Q: What does r²SCAN give for an O atom (bonded to 1 In, 2 Ga and 1 Zn; 2.35 Å from the defect) at an O vacancy holding two H (charge 0; as two H on metals; the missing O was bonded to 1 Ga and 3 Zn; nearest metals Zn at 1.7 Å, Zn at 1.9 Å, Zn at 1.9 Å, Ga at 2.4 Å and In at 3.5 Å) in a-In–Ga–Zn–O with cation ratio In:Ga:Zn = 1:2:1 (remark: such values missed their lab check; a learned potential made the glass; includes a lasting rearrangement of the glass)?
A: The C_Q(¹⁷O) is -3.15 MHz and the EFG asymmetry parameter η is 0.75.

Task: estimate the r²SCAN+rVV10 result for GeH4 adsorbed on fluorinated β-Ga2O3(010), with 2.9 terminal F and 8.7 bridging F per nm² (coverage 0.73 per nm², intact) (remark: the surface is metastable, as it has a lower form).
Answer: minimum H-Ga distance between adsorbate H and surface Ga 1.80 Å and largest Δr(Ge–H) upon adsorption 0.065 Å

Task: estimate the PBEsol result for wurtzite GaN co-doped with Mg (12.5% of cation sites) and Hf (12.5% of cation sites) (stress-free, Ga₃₆Mg₆Hf₆N₄₈ SQS supercell, one configuration, monodomain) (remark: not checked against measurements).
Answer: C11 287 GPa, C12 128 GPa, C13 107 GPa, C33 260 GPa and C44 77 GPa

Task: estimate the HSE06 (relaxed in HSE06) result for H_i defect in amorphous In-Ga oxide, cation ratio In:Ga = 2:1 (realization no. 5 of the 180-atom cell, electron chemical potential at the CBM, atomic reference ½H₂) (remark: a learned potential made the glass; not checked against measurements; includes a lasting rearrangement of the glass).
Answer: formation energy of a hydroxyl with two nearby trapped electrons at the most stable site in charge state -1 0.61 eV

Q: What does rev-vdW-DF2//r²SCAN+rVV10 give for the reaction Hf(NEtMe)4 → Hf(NEtMe)3* + NEtMe* (Hf(NEtMe)4 = tetrakis(ethylmethylamido)hafnium) on W(110), with half a layer of O in threefold hollows (2×1) (1.13 nm² cell) (remark: r2SCAN+rVV10 missed its lab check on barriers; crowded by its periodic images)?
A: The activation barrier relative to the adsorbed state is 0.11 eV and the ETS relative to the separated reactants is -2.06 eV.

Q: What does scalar-relativistic Hartree-Fock give for a pair of neutral I and Re atoms in vacuum (ΔE = E_pair − ΣE_atom, lowest electronic state identified) (remark: not checked against measurements)?
A: The energy relative to the separated atoms at R = 0.4 Å is 8537.7 eV, the energy relative to the separated atoms at R = 0.45 Å is 5921.9 eV, the energy relative to the separated atoms at R = 0.5 Å is 4249.0 eV, the energy relative to the separated atoms at R = 0.6 Å is 2351.0 eV, the energy relative to the separated atoms at R = 0.7 Å is 1357.9 eV and the energy relative to the separated atoms at R = 0.8 Å is 809.8 eV.

Q: What does scalar-relativistic r²SCAN give for a pair of neutral C and Hg atoms in vacuum (state: lowest found, ratio: interaction energy / unscreened nuclear repulsion energy) (remark: not checked against measurements)?
A: The Coulomb screening factor for atoms 1.1 Å apart is 0.00536, the Coulomb screening factor for atoms 1.2 Å apart is 0.00359, the Coulomb screening factor for atoms 1.3 Å apart is 0.00233, the Coulomb screening factor for atoms 1.4 Å apart is 0.00144, the Coulomb screening factor for atoms 1.5 Å apart is 0.000818 and the Coulomb screening factor for atoms 1.6 Å apart is 0.000390.

Task: estimate the RPBE result for Bᵢ in ruthenium (Ru) (minimum-energy geometry along the jump path) (remark: the same calculation in PBEsol missed its lab check).
Answer: lowest principal value of the force dipole tensor (positive when it dilates the crystal) 15.9 eV, middle principal value of the elastic dipole tensor Pij (positive = expands the crystal) 15.9 eV and elastic dipole tensor, max. principal value (> 0 for expansion) 18.1 eV

Task: estimate the HSE06 on r²SCAN+rVV10 geometries result for TiO₂ in the brookite structure with substitution of 2 Ce for Ti per 8 f.u. (single quasi-random supercell, zero stress) (remark: the same calculation in r2SCAN+rVV10 missed its lab check; the rutile cell is partly reconstructed; these methods wrongly put other TiO2 phases below rutile; the brookite cell's phonons weren't tested).
Answer: E_rel (rutile reference) -73.7 meV per formula unit

Task: estimate the HSE06 result for Rh_{Ga} in IGZO (InGaZnO₄) (space group P2/m) (cation-ordered structure, total magnetic moment 2 μB for q = 0 and 1 μB for q = -1).
Answer: (1-/0) defect level above the top of the valence band 2.94 eV and (1-/0) defect level below the bottom of the conduction band 0.08 eV

Task: estimate the RPBE//r²SCAN+rVV10 result for the reaction Ga(NMe2)* + F* + Ga(NMe2)3(g) → Ga(NMe2)2* + GaF(NMe2)2(g) at a top Ga atom (originally bonded to 5 F) on GaF3(01-12) at its fivefold site (2.01 nm² cell) (remark: not checked against measurements; a state may be metastable; a structure isn't fully relaxed; its electronic state is in doubt).
Answer: reaction energy of the ligand's uptake -1.13 eV

Q: What does HSE06 give for a regular Si-Si bond near the interface of SiO2 on relaxed Si0.25Ge0.75(001) (0.7 Å into the Si0.25Ge0.75 from interface 2, total charge 0, reaction: Si-Si + H2 → Si-H + H-Si) (remark: one path at one site in one model; a route with other bond changes is lower; not checked against measurements)?
A: The apparent reaction barrier measured from the isolated neutral site and gaseous H₂ is 3.10 eV.

Q: What does a collision-limit estimate on CCSD(T)//PBE0-D3(BJ) with Lindemann falloff give for the gas-phase reaction CH2CHC(O)CHCHCCH → CHCCHCHCO + CH2CH (remark: not checked against measurements)?
A: The log10(k_max / s⁻¹) at 300 °C in 100 Pa N₂, with k_max an upper bound on the rate constant is -13.8.

Q: What does r²SCAN+rVV10 give for AlHMe2 adsorbed on bare Rh(111) (non-dissociative adsorption, θ = 1.01 nm⁻²) (remark: at best metastable, as a reacted form is lower in r2SCAN+rVV10)?
A: The adsorbate net charge from Bader analysis is 0.79 e and the work function change upon adsorption is -0.48 eV.

Q: What does PBE0-D3(BJ)//ωB97X-D3(BJ) give for gaseous TaHCl2 (name: dichlorohydridotantalum) (remark: the singlet is spin-contaminated, so the true gap is probably about twice this)?
A: The singlet–triplet electronic energy gap (ES − ET) is 0.25 eV.

Task: estimate the r²SCAN+rVV10 result for the reaction Si2H6(g) → SiH3* + SiH3* (dissociative adsorption) at the two atoms of one dimer (bare Si and bare Si) on Si(001)-(2×1):H with one Sn atom immediately below the reaction site, which is itself not part of the H coverage (2.36 nm² surface cell) (remark: this method missed its lab check on barriers).
Answer: Ea from the adsorbed state 0.58 eV, ETS relative to separated reactants 0.10 eV, reverse reaction barrier 2.70 eV and maximum uphill energy along the reaction pathway, from any state to any later one 0.58 eV

Q: What does PBEsol give for a 5-atom Ru cluster on Mo(110) (lowest form found, unreacted with the surface) (remark: the same calculation in r2SCAN+rVV10 missed its lab check)?
A: The Eb = [n E_adatom/slab − E_cluster/slab − (n − 1) E_slab]/n is 0.13 eV, the energy required to detach a single atom from the cluster onto the bare surface as an isolated adatom is 0.15 eV, the formation energy per atom with respect to bulk metal is 0.44 eV, the binding energy per atom relative to free atoms (positive = bound) is 7.33 eV and the reaction energy for dissociation into adsorbed fragments of 3 and 2 atoms is 0.35 eV.

Q: What does transition-state theory on rev-vdW-DF2//r²SCAN+rVV10 give for the reaction In-O-H* + Hf(NMe2)4 → In-O-Hf(NMe2)3* + HNMe2 (next cycle's ligand exchange; following O-H* + InMe3 → O-InMe2* + CH4 and then O-InMe2* + H2O → O-InMe(OH)* + CH4 and then O-InMe(OH)* + H2O → O-In(OH)2* + CH4; the grafted In is bonded to one O and one OH of the surface) on α-cristobalite SiO₂(101) with 4.9 Q3 silanols (single Si-OH) per nm² (1.63 nm² surface cell) (remark: r2SCAN+rVV10 missed its lab check on barriers; a barrierless path may exist; a lower path may exist; the products lie above the transition state)?
A: The log10 of the rate coefficient in s⁻¹ for crossing the barrier out of the adsorbed state at 100 °C is 7.4, the log10 of the rate coefficient in s⁻¹ for crossing the barrier out of the adsorbed state at 200 °C is 8.4, the log10 of the rate coefficient in s⁻¹ for crossing the barrier out of the adsorbed state at 300 °C is 9.1 and the log10 of the rate coefficient in s⁻¹ for crossing the barrier out of the adsorbed state at 400 °C is 9.6.

Q: What does rev-vdW-DF2 give for CHCH₂CCCHCHC/Ir(211)?
A: The q_ads (Bader) is -0.84 e, the ΔΦ_ads at an area of 1.09 nm² per adsorbate is -0.86 eV and the highest harmonic vibrational frequency of the adsorbate is 3053 1/cm.

Q: What does HSE06 give for Si_{Ta} in orthorhombic tantalum(V) nitride (8f position, CN = 6 (N), average neighbour distance 2.09 Å)?
A: The shortest Si–N bond length, q = +3 is 1.77 Å, the magnitude of the Si displacement from its lattice site for defect charge +3 is 0.63 Å, the shortest Si–N bond length, q = -1 is 1.75 Å and the magnitude of the Si displacement from its lattice site for defect charge -1 is 0.22 Å.

Q: What does r²SCAN give for interstitial O in a stack of amorphous HfO2 and amorphous SiO2 between TiN(001) electrodes with 1.7 more O per nm² (10.5 Å from the electrode's outer plane at interface 1 (with the amorphous HfO2) and 1.7 Å from the boundary between the oxides, in the amorphous HfO2, 8.6×10¹³ per cm²) (remark: one site in one model; the defect moves or rebonds away from this site)?
A: The Bader charge transfer from defect to electrode, in electrons gained by the electrode is -0.95, the Bader charge on O is -1.30 e and the shortest interatomic distance from the O atom to a bonded neighbor, Hf is 1.94 Å.

Q: What does r²SCAN+rVV10 give for tetragonal (P42/nmc) ZrO₂ co-doped with Gd on 3.12% and Ga on 3.12% of the cation sites, with compensating vacancies on 1.56% of the O sites (cell and ions relaxed to zero stress, single Zr₃₀GdGaO₆₃ SQS cell) (remark: this method missed its lab check)?
A: The mean static dielectric constant at fixed strain is 41.1, the ε_min^S (static, smallest principal value) is 19.8, the intermediate principal low-frequency dielectric constant at constant strain, ionic plus electronic is 50.2 and the greatest principal value of the static relative permittivity tensor at zero strain change is 53.2.

Task: estimate the r²SCAN result for a Ti atom (bonded to 2 O at 1.88 to 1.90 Å and 5 N at 2.17 to 2.58 Å; 0.4 Å outside the electrode's outer plane) in a stack of amorphous ZrO2 between TiN(001) electrodes with 5.2 more O per nm² (remark: one small model of the interface).
Answer: titanium net charge from Bader partitioning of the ground-state density 2.12 e

Q: What does PBEsol (partly with r²SCAN force constants) + T-matrix and Boltzmann transport give for Nb_{C} in 3C-silicon carbide (space group F4̄3m) (charge state +3, Nb relaxed off-center, resembling an interstitial–vacancy pair, free-carrier scattering neglected) (remark: the same calculation in r2SCAN missed its lab check on dopants that give free carriers; the defect's scattering is probably a little low; may not be converged in the phonon mesh)?
A: The concentration of defects at which the phonon thermal conductivity at 300 K falls by 10% is 1.2e+18 cm⁻³ and the concentration of defects at which the phonon thermal conductivity at 300 K falls by 50% is 2.4e+19 cm⁻³.